Computed values

We ran r²SCAN+U on cubic Cu6HfO8 (Fm-3m) and found that its shear elastic modulus is 45 GPa and its tensile modulus is 123 GPa. We ran r²SCAN on rhombohedral Er2Re4Mn3B6 (R-3m) and found that its shear elastic modulus is 131 GPa and its tensile modulus is 313 GPa.